Calculated properties

Within PBEsol, TaZn3 intermetallic [P63/mmc, hexagonal] is found to have an average DOS within approximately ±0.4 eV of the Fermi level of 0.345 states/eV per atom.
Within r2SCAN, a neutral Se vacancy (V_Se) in Ba2TaS2Se2 [I4/mmm, tetragonal] (supercell of 35 atoms) is found to have an average DOS within approximately ±0.4 eV of the Fermi level of 0.413 states/eV per atom.
triiron tetraoxide [I41/amd, tetragonal] was studied in AM05+U, where its average DOS within approximately ±0.4 eV of the Fermi level equals 0.309 states/eV per atom, its spin polarization around the Fermi energy equals -100 % and its largest local magnetic moment (spin contribution) equals 4.294 μ_B. Measurements on Fe3O4 (Fd-3m) find an ordered moment of 3.7 μB (powder, for Fe, 298 K, B (octahedral) site, room temperature uncertain).
the strontium cobalt rhodium phosphide SrCoRh4P2 [Immm, orthorhombic] was studied in r2SCAN, where its average DOS within approximately ±0.4 eV of the Fermi level equals 0.657 states/eV per atom, its modulus of rigidity (Hill average) equals 67.23 GPa, its VRH-averaged elastic modulus E equals 178.2 GPa, its E_mix (ref. SrRh5P2 and SrCo5P2, both Immm) equals -1.916 meV atom⁻¹, its ν_VRH equals 0.326 and its polycrystalline P-wave velocity equals 5.525 km/s.
L21 Co2MnGa was studied in r2SCAN, where its average DOS within approximately ±0.4 eV of the Fermi level equals 0.790 states/eV per atom, its spin polarization around the Fermi energy equals 7.53 % and its largest local magnetic moment (spin contribution) equals 3.006 μ_B. When Co2MnGa (Fm-3m) is measured, the ordered moment is 3 μB (L21, for Mn).
Within r2SCAN+SOC, a neutral V vacancy (site 5 of 5) in V14MoIr [P4/mmm] (32-atom cell) is found to have an average DOS within approximately ±0.4 eV of the Fermi level of 1.236 states/eV per atom.
Within HSE06, a Li-for-Pt substitution (Li_Pt) in L12 Pt3Ag [Pm-3m, cubic] (1 of 24 replaced) is found to have an average DOS within approximately ±0.4 eV of the Fermi level of 0.582 states/eV per atom.
RuAg6Pd2 [Immm] was studied in TM, where its average DOS within approximately ±0.4 eV of the Fermi level equals 0.637 states/eV per atom, its spin polarization around the Fermi energy equals -42.55 % and its largest local magnetic moment (spin contribution) equals 1.577 μ_B.
A neutral Ir vacancy in LaIrAl [Pnma] (24-atom cell) was studied in r2SCAN+SOC, where its average DOS within approximately ±0.4 eV of the Fermi level equals 0.574 states/eV per atom.
the scandium indium hafnium nitride ScIn2Hf4N7 [C2/m, monoclinic] was studied in GAM, where its average DOS within approximately ±0.4 eV of the Fermi level equals 0.172 states/eV per atom.
An Al-for-Ge substitution (Al_Ge) in titanium germanide Ti3Ge [I4/mmm, tetragonal] (1 of 9 replaced) was studied in HSE06, where its average DOS within approximately ±0.4 eV of the Fermi level equals 0.643 states/eV per atom.
Within LDA, a Ni-for-Co substitution (Ni_Co) in Sc3CoIn intermetallic [P63/mmc, hexagonal] (1 of 6 replaced) is found to have an average DOS within approximately ±0.4 eV of the Fermi level of 0.890 states/eV per atom.
Bi substituting for As in Rh2AsSb [P21/c] (12.5% Bi) was studied in rev-vdW-DF2, where its average DOS within approximately ±0.4 eV of the Fermi level equals 0.529 states/eV per atom.
Ba3NbCr2O9 [P-3m1] was studied in r2SCAN, where its average DOS within approximately ±0.4 eV of the Fermi level equals 0.402 states/eV per atom and its largest local magnetic moment (spin contribution) equals 2.162 μ_B.
Within optB88-vdW, Sr substituting for Ca in CaCuPtGe2 [I-4m2] (1 in 5) is found to have an average DOS within approximately ±0.4 eV of the Fermi level of 0.443 states/eV per atom.
Zr6PdSn2 intermetallic [P31m, trigonal] was studied in LAK, where its average DOS within approximately ±0.4 eV of the Fermi level equals 0.832 states/eV per atom.